Task: estimate the optB88-vdW//rev-vdW-DF2 result for ring opening of adsorbed cyclo[CCCHCHCHCH] to CCHCHCHCHC* on Ru(10-15) (remark: not checked against measurements).
Answer: reaction energy with each species adsorbed separately -0.60 eV

Q: What does rev-vdW-DF2 give for the surface reaction MoOI2_ads → MoOI_ads + I_ads on single-crystal Mo(321) (remark: this method puts whole depositions too far uphill; a bond is so stretched that an adsorbate may be little more than its pieces)?
A: The reaction energy with each species adsorbed separately is -0.28 eV.